compound  symmetry  method  net magnetization [μB per atom]
Ra2Pd2Ag  Immm  r²SCAN  0.00